Simulation summary

Within PBEsol+DMFT, MnCoPtNi (Pmmm) (-0.75% biaxial strain in the (001) plane) is found to have a largest local d moment surviving at long times in the paramagnet of 3.669 μB and a largest unscreened (instantaneous) d-shell local moment of 3.814 μB.

Ta4WMoPt2 (Amm2) was studied in PBEsol+DMFT, where its largest local d moment surviving at long times in the paramagnet equals 0.000 μB, its largest unscreened (instantaneous) d-shell local moment equals 1.675 μB and its QP mass enhancement equals 1.009.

LaNi (R-3m) was studied in PBEsol+DMFT, where its largest local d moment surviving at long times in the paramagnet equals 0.081 μB, its largest unscreened (instantaneous) d-shell local moment equals 1.011 μB and its QP mass enhancement equals 1.154.

La2RuP (Amm2) was studied in PBEsol+DMFT, where its largest local d moment surviving at long times in the paramagnet equals 0.101 μB, its largest unscreened (instantaneous) d-shell local moment equals 1.503 μB and its QP mass enhancement equals 1.063.

Sr2NbO4 (I4/mmm) was studied in PBEsol+DMFT, where its largest local d moment surviving at long times in the paramagnet equals 0.369 μB, its largest unscreened (instantaneous) d-shell local moment equals 1.493 μB and its QP mass enhancement equals 1.409.

Within PBEsol+DMFT, RbNiH (Cmcm) is found to have a largest local d moment surviving at long times in the paramagnet of 0.148 μB, a largest unscreened (instantaneous) d-shell local moment of 0.884 μB and a QP mass enhancement of 1.611.

Within PBEsol+DMFT, MgRuAs (P-62m) is found to have a largest local d moment surviving at long times in the paramagnet of 0.093 μB, a largest unscreened (instantaneous) d-shell local moment of 1.408 μB and a QP mass enhancement of 1.145.

Within PBEsol+DMFT, Rh2ZnGe (Fm-3m) is found to have a largest local d moment surviving at long times in the paramagnet of 0.052 μB, a largest unscreened (instantaneous) d-shell local moment of 1.125 μB and a QP mass enhancement of 1.091.

wolframite-type NiMoO4 (P2/c) (-3% biaxial strain in the (001) plane, other dimensions held) was studied in PBEsol+DMFT (remark: not the ground state), where its largest local d moment surviving at long times in the paramagnet equals 1.796 μB and its largest unscreened (instantaneous) d-shell local moment equals 1.860 μB.

Within PBEsol+DMFT, Ti6Al2N (Fm-3m) is found to have a largest local d moment surviving at long times in the paramagnet of 0.234 μB, a largest unscreened (instantaneous) d-shell local moment of 1.638 μB and a QP mass enhancement of 1.296.

Within PBEsol+DMFT, Rh2CuAl (Fm-3m) is found to have a largest local d moment surviving at long times in the paramagnet of 0.100 μB, a largest unscreened (instantaneous) d-shell local moment of 1.147 μB and a QP mass enhancement of 1.143.

Within PBEsol+DMFT, Ca2Rh (I4/mcm) is found to have a largest local d moment surviving at long times in the paramagnet of 0.000 μB, a largest unscreened (instantaneous) d-shell local moment of 0.908 μB and a QP mass enhancement of 1.024.

Within PBEsol+DMFT, VRuRhZn (F-43m) is found to have a largest local d moment surviving at long times in the paramagnet of 0.073 μB, a largest unscreened (instantaneous) d-shell local moment of 1.769 μB and a QP mass enhancement of 1.208.

Y3TiRu4 (P4/mmm) was studied in PBEsol+DMFT, where its largest local d moment surviving at long times in the paramagnet equals 0.069 μB, its largest unscreened (instantaneous) d-shell local moment equals 1.548 μB and its QP mass enhancement equals 1.120.

Within PBEsol+DMFT, ilmenite-type LiNbO3 (R-3) (+2% biaxial strain in the (11-20) plane, other dimensions held) is found to have a largest local d moment surviving at long times in the paramagnet of 0.000 μB and a largest unscreened (instantaneous) d-shell local moment of 1.365 μB.

LaNiO3 (R-3c) was studied in PBEsol+DMFT, where its largest local d moment surviving at long times in the paramagnet equals 0.568 μB, its largest unscreened (instantaneous) d-shell local moment equals 1.355 μB and its QP mass enhancement equals 2.699.

Within PBEsol+DMFT, L21 MnCo2Ge (at 5 GPa) is found to have a largest local d moment surviving at long times in the paramagnet of 3.359 μB and a largest unscreened (instantaneous) d-shell local moment of 3.546 μB.

Within PBEsol+DMFT, orthorhombic Ti3Sn is found to have a largest local d moment surviving at long times in the paramagnet of 0.248 μB, a largest unscreened (instantaneous) d-shell local moment of 1.693 μB and a QP mass enhancement of 1.296.

Ni8N (Fm-3m) was studied in PBEsol+DMFT, where its largest local d moment surviving at long times in the paramagnet equals 0.581 μB, its largest unscreened (instantaneous) d-shell local moment equals 1.061 μB and its QP mass enhancement equals 2.440.

Within PBEsol+DMFT, Ba2MnCo3Sb4 (C222) is found to have a largest local d moment surviving at long times in the paramagnet of 3.166 μB and a largest unscreened (instantaneous) d-shell local moment of 3.380 μB.

Within PBEsol+DMFT, Ti6AgSn (P-6m2) is found to have a largest local d moment surviving at long times in the paramagnet of 0.330 μB, a largest unscreened (instantaneous) d-shell local moment of 1.714 μB and a QP mass enhancement of 1.334.

Mn3AuN (P-4m2) was studied in PBEsol+DMFT, where its largest local d moment surviving at long times in the paramagnet equals 3.148 μB and its largest unscreened (instantaneous) d-shell local moment equals 3.404 μB.

Within PBEsol+DMFT, TiCo2Pt (P4/mmm) (-1.5% biaxial strain in the (001) plane) is found to have a largest local d moment surviving at long times in the paramagnet of 0.442 μB, a largest unscreened (instantaneous) d-shell local moment of 1.594 μB and a QP mass enhancement of 1.744.

Within PBEsol+DMFT, LaNiIn2Si (Imm2) is found to have a largest local d moment surviving at long times in the paramagnet of 0.045 μB, a largest unscreened (instantaneous) d-shell local moment of 0.972 μB and a QP mass enhancement of 1.132.

Within PBEsol+DMFT, WVGeSi3 (Amm2) is found to have a largest local d moment surviving at long times in the paramagnet of 0.226 μB, a largest unscreened (instantaneous) d-shell local moment of 1.825 μB and a QP mass enhancement of 1.168.

ScHfNi2 (Cmmm) was studied in PBEsol+DMFT, where its largest local d moment surviving at long times in the paramagnet equals 0.075 μB, its largest unscreened (instantaneous) d-shell local moment equals 1.034 μB and its QP mass enhancement equals 1.166.

Within PBEsol+DMFT, CrAs2 (C2/m) is found to have a largest local d moment surviving at long times in the paramagnet of 0.392 μB, a largest unscreened (instantaneous) d-shell local moment of 1.995 μB and a QP mass enhancement of 1.362.

Within PBEsol+DMFT, CrHfAs2 (P-3m1) (+2% biaxial strain in the (0001) plane, other dimensions held) is found to have a largest local d moment surviving at long times in the paramagnet of 3.430 μB and a largest unscreened (instantaneous) d-shell local moment of 3.658 μB.

Within PBEsol+DMFT, KYRuH6 (F-43m) is found to have a largest local d moment surviving at long times in the paramagnet of 0.040 μB and a largest unscreened (instantaneous) d-shell local moment of 1.278 μB.

Within PBEsol+DMFT, BaSrFe2C6 (Fm-3m) is found to have a largest local d moment surviving at long times in the paramagnet of 0.317 μB, a largest unscreened (instantaneous) d-shell local moment of 1.677 μB and a QP mass enhancement of 1.117.

HfWTi2C4 (Pmmm) was studied in PBEsol+DMFT, where its largest local d moment surviving at long times in the paramagnet equals 0.023 μB, its largest unscreened (instantaneous) d-shell local moment equals 1.499 μB and its QP mass enhancement equals 1.036.

Within PBEsol+DMFT, TiSi2C3 (P3m1) is found to have a largest local d moment surviving at long times in the paramagnet of 0.023 μB and a largest unscreened (instantaneous) d-shell local moment of 1.464 μB.